First-principles data

When a Hg0.3125Cd0.6875S0.4375Te0.5625/MgSeTe (Te content 56.25%) heterostructure (substrate: GaSb(001)) is calculated with HSE06+SOC, the electron barrier from the first layer into the second is 1.518 eV, the hole barrier from the first layer into the second is 0.571 eV, the calculated first layer's gap is 0.725 eV and the calculated second layer's gap is 2.814 eV. We ran HSE06+SOC on an In0.4375Al0.5625As0.0625P0.9375/AlGaAs (Al content 43.75%) heterostructure (substrate: GaAs(001)) and found that its electron barrier from the first layer into the second is 0.262 eV, its hole barrier from the first layer into the second is -0.494 eV, its calculated first layer's gap is 2.147 eV and its calculated second layer's gap is 1.916 eV.